At the HSE06 hybrid DFT level, Ta7Ge (space group Pm-3) (on the lattice of V7Ge) shows a theoretical bandgap energy of 0.00 eV.

According to vdW-DF2, a 2D slab of AsSbSeTe₂ (remark: doubtful) has an ionization potential (IP) of 6.03 eV.

At the DFT (PBEsol) level, Al₂Ga₃N₃As₂ (space group C2) ((001) biaxial strain, ε = -3%) shows an average electron effective mass of 0.31 m_e.

At the PET-OMat-S (machine-learned potential) level, Fe7Sn (space group I4/mmm) (-3% uniaxial strain along [001]) shows an E_strain of 2.353 meV per atom and a tension-positive uniaxial stress of -2.078 GPa.

According to HSE06 hybrid DFT, Ti2Cu4Ni2B (space group I4/mmm) has a formation energy per atom of 0.07 eV per atom.

When unstrained Ta4N5 (tetragonal, I4/m) is measured, a = 6.84, c = 4.241 Å. According to r2SCAN meta-GGA, Ta₄N₅ (tantalum nitride) (space group I4/m) (uniaxial [100] strain of -1.5%) has a unit-cell parameter c of 4.282 angstrom, a density ρ of 13.17 g cm⁻³, a nearest-neighbor distance averaged over all atoms of 2.103 angstrom, a shortest Ta nearest-neighbour distance of 2.058 angstrom, a first-shell Ta bond distance (max.) of 2.210 angstrom and a mean lateral strain ε_lat of 0.313 %.

At the HSE06 hybrid DFT level, SrPb4Se4S (space group Immm) (-3% biaxial strain in the (100) plane, other dimensions held) shows a theoretical bandgap energy of 1.10 eV.

According to r2SCAN meta-GGA, SnC₉Si₂ (space group P4̄m2) (uniaxial [110] strain of +2.4%) has a density of states within about 0.4 eV of the Fermi energy of 0.031 states/eV per atom, an E_strain of 6.173 meV per atom and a tension-positive uniaxial stress of 9.846 GPa.

According to r²SCAN+rVV10, chromium(VI) fluoride (space group R3̄) (at 4 GPa) has a relative volume change of -10.85 %.

At the DFT (PBEsol) level, the Mg-Pd-Cu compound Mg₄Pd₃Cu (space group Cmcm) shows a mean atomic volume of 15.5 Å³ per atom.

According to MEAM (force field), Ni2Mn (space group P-3m1) (remark: not the ground state; doubtful) has a bulk modulus K of 174 GPa.

According to DFT (PBEsol), PrRhNiPbSb (space group P4/nmm) has a density ρ of 10.27 g cm⁻³, a nearest-neighbor distance averaged over all atoms of 2.676 angstrom, a lattice parameter along the a axis of 4.353 angstrom, a unit-cell parameter c of 10.77 angstrom and an avg. NN distance at the Pb site (4 neighbors) of 2.649 angstrom.

At the DFT-LDA level, the Mn-Cr-Ga compound MnCr₆Ga₆ (space group Immm) shows a density of states within about 0.4 eV of the Fermi energy of 0.806 states/eV per atom, a spin polarization around the Fermi energy of 10.17 % and a maximum spin magnetic moment on a single atom of 3.201 μB.

According to mBJ, Mg₂Hg₃ZnS₆ (magnesium mercury zinc sulfide) (space group P3m1) (at 2 GPa) has an average electron effective mass of 0.25 m_e.

At the r2SCAN meta-GGA level, LuVO₃ perovskite (at 15 GPa) shows a first-shell Lu bond distance (max.) of 2.571 angstrom and a relative volume change of -6.294 %.

According to PET-MAD-S 1.6 (machine-learned potential), Nb₄N₃ (niobium nitride) (space group R3̄m) (remark: without LO-TO splitting) has a highest optical phonon frequency at Γ of 487 1/cm.